Mg5GaSn in #123, In-on-Ga substitution (In_Ga), 1 in 8 / PET-MAD-S 1.6 (machine-learned potential) / substitution energy 0.27 eV
HgI2Cl in #1, Se-on-I substitution (Se_I) (site 3 of 4), 1 in 16 / HSE06+D3(BJ) (remark: doubtful: it includes the strain energy of another functional's geometry) / substitution energy 1.61 eV